Computed values

Within rev-vdW-DF2, the reaction Ni(Me-amd)2* + H* → Ni(Me-amd)* + HMe-amd* on Al-terminated NiAl(100) (HMe-amd: N,N'-dimethylacetamidine, Me-amd: N,N'-dimethylacetamidinate) (remark: this method puts whole depositions too far uphill) is found to have a ΔE of reaction with adsorbates at infinite separation of -0.66 eV.

Within RPBE//rev-vdW-DF2, the reaction Hf(NH3)I4* → HfI4* + NH3* on Hf/N-terminated HfN(100) (remark: this method puts whole depositions too far uphill) is found to have a ΔE of reaction with adsorbates at infinite separation of -0.01 eV.

The etch step (*Si)GeF3 + *Ge-F → *Si + *Ge + GeF4(g) (GeF4 leaving, with a neighbour's F; once the site has reacted with 2 F2) on Si0.5Ge0.5(100)-2×1 with one F saturating the dangling bond of each dimer atom (at the Ge that starts bonded to F at 1.70, F at 1.76, F at 1.76, F at 2.27 and Si at 2.37 Å, whose 2.37 Å bond breaks, 1.22 nm² cell) was studied in HSE06-D3(BJ)//r2SCAN+rVV10 (remark: not checked against measurements; may include the relief of strain in an etched pit; one random arrangement of the alloy), where its energy change to the adsorbed products prior to desorption equals 1.07 eV.

Within r2SCAN+rVV10//rev-vdW-DF2, the reaction Ti(N(CH3)2)3(Cp)* + H* → Ti(N(CH3)2)3* + CpH* on N/Ti-terminated TiN(100) (remark: this method puts whole depositions too far uphill) is found to have a ΔE of reaction with adsorbates at infinite separation of -0.49 eV.

the reaction Al(N(CH3)2)2(iPr-amd)* → Al(N(CH3)2)2* + iPr-amd* on Al-terminated Ni2Al3(10-11) (iPr-amd: N,N'-diisopropylacetamidinate) was studied in r2SCAN+rVV10//rev-vdW-DF2 (remark: this method puts whole depositions too far uphill), where its ΔE of reaction with adsorbates at infinite separation equals -0.81 eV.

CH3F* → CH3* + F* on Co/Si-terminated CoSi2(110) was studied in rev-vdW-DF2 (remark: not checked against measurements), where its ΔE of reaction with adsorbates at infinite separation equals -1.86 eV.

The ligand transfer F* + AlCl(CH3)2 → Cl* + AlF(CH3)2, which hands Cl to a top Al atom (originally bonded to 6 F; already with 1 Cl in place of as many F) on six-coordinate site of α-AlF3(01-12) (1.92 nm² supercell) was studied in RPBE//r2SCAN+rVV10 (remark: not checked against measurements; the ligand ends on another atom), where its reaction energy ΔE = E(separated products) − E(separated reactants) equals 0.20 eV.

Within HSE06-D3(BJ)//r2SCAN+rVV10, the etch step (*Cl)2(*O)2(*OH)Zn → the surface without it + ZnCl2(g) (ZnCl2 leaving; once the site has reacted with 2 HCl) on clean w-ZnO(10-10) (cell area 1.34 nm²) (remark: not checked against measurements) is found to have a reaction energy to separated products of 3.37 eV.